Crystal	Space group	measured	Method	Result
fluorite-type BaF₂	-	smallest direct gap = 11.0 eV (fluorite, single crystal, Γ15-Γ1 interband transition, above exciton peak, reflection spectra)	HSE06 hybrid DFT	calculated direct gap E_g^dir 8.87 eV
Ca₃SbN	Pm3̄m	-	HSE06 hybrid DFT	calculated direct gap E_g^dir 1.10 eV; calculated fundamental gap including spin–orbit effects 0.97 eV
RbNaMg2F6	P4mm	-	PBE0	calculated direct gap E_g^dir 9.67 eV; crystallographic density D_x 3.50 g/cm3
PtGa₂Cl₆	Fm3̄m	-	HSE06 hybrid DFT	calculated direct gap E_g^dir 2.57 eV
CuNbCl6	R3	-	HSE06 hybrid DFT	calculated direct gap E_g^dir 1.91 eV
KIF₆	R3̄	-	HSE06 hybrid DFT	calculated direct gap E_g^dir 5.14 eV
LiGaGe	P6₃mc	-	HSE06 hybrid DFT	calculated direct gap E_g^dir 0.10 eV
CsCuS	Cmcm	-	r²SCAN+rVV10	calculated direct gap E_g^dir 1.62 eV